Computed values

With r²SCAN, we obtain for the (010) surface plane of monoclinic AgZnInSe$_3$ (silver zinc indium selenide) (space group Cm, monoclinic) (t$_{film}$ = 6.2 Å) a surface formation energy of 0.4 J/m2.